First-principles data

1. trigonal SrBi₂O₆ (P-31m), element: O, hole: whole: r2SCAN, with a whole hole position of the first maximum in the first derivative of the full-core-hole O K-edge XAS spectrum 529.5 eV, energy of the first absorption maximum at the oxygen K edge in the full-core-hole (FCH) approximation 530.0 eV, absorption cross-section at the first O K-edge peak with a full core hole 1.047 Mb, photon energy of the most intense O 1s NEXAFS resonance with a full core hole 535.3 eV